Computed values

r2SCAN molecular dynamics gives the recoil ejection of CuF from the surface of clean Cu(111) + 6.1 F/nm² (collective kick of the CuF unit (shared ligands in) along the surface normal, outward, 9 Cu–Cu and 2 F–Cu bonds to the surface, Cu at −1.44 Å relative to the highest atom, 0.66 nm² cell, 0 K, one 5.356 eV trajectory) (remark: may be off, as the trajectory didn't conserve energy well) a restoring force on the CuF group at t = 15.46 fs of 1.79 eV/Å, a restoring force on the CuF group at t = 31.11 fs of 1.57 eV/Å, a restoring force on the CuF group at t = 47.9 fs of 1.54 eV/Å, a restoring force on the CuF group at t = 70.34 fs of 1.37 eV/Å, a restoring force on the CuF group at t = 93.23 fs of 0.87 eV/Å and a restoring force on the CuF group at t = 119.38 fs of 0.55 eV/Å.